Compound & Space group & System & Method & Remark & Highest phonon wavenumber at q = 0 (without LO–TO splitting) [1/cm] \\
\hline
Ti$_{3}$Ga$_{5}$ & Pmmm, No. 47 & - & DFT-PBEsol & without LO-TO splitting & 305 \\
PbS$_{2}$ & Fd$\bar{3}$m, No. 227 & - & DFT-r2SCAN & without LO-TO splitting & 279 \\
HfPtSe$_{3}$Te & P3m1, No. 156 & (0001)-plane biaxial strain: -0.75% & r2SCAN+D3(BJ) & without LO-TO splitting & 224 \\
HfSnPt$_{2}$Se$_{8}$ & P2/m, No. 10 & uniaxial strain ∥ [100]: -2.4% & rVV10 & without LO-TO splitting & 227 \\
MgCu$_{2}$GeTe$_{4}$ & I$\bar{4}$2m, No. 121 & at a pressure of 2 GPa & PET-OMat-S (machine-learned potential) & without LO-TO splitting & 268 \\
Cs$_{2}$LiAuF$_{6}$ & I4/mmm, No. 139 & - & r2SCAN+D3(BJ) & without LO-TO splitting & 589 \\
CaTi$_{2}$Ir$_{2}$ & I4/mmm, No. 139 & at a pressure of 5 GPa & SevenNet-l3i5 (machine-learned potential) & without LO-TO splitting & 258 \\
MgZnHg$_{2}$S$_{4}$ & I$\bar{4}$2m, No. 121 & - & HISS & without LO-TO splitting & 338 \\
MgAgZn$_{2}$ & P4/mmm, No. 123 & - & DFT-HSE06 & without LO-TO splitting & 243 \\
Ta$_{4}$AlW$_{5}$ & P4/mmm, No. 123 & (001)-plane biaxial strain: +1% & SevenNet-0 (machine-learned potential) & without LO-TO splitting & 315 \\
BaFeRhP$_{2}$ & I$\bar{4}$m2, No. 119 & - & MACE-MPA-0 (machine-learned potential) & without LO-TO splitting & 327 \\
TiSnTe4 & I-4 & - & DFT-PBEsol & without LO-TO splitting & 286 \\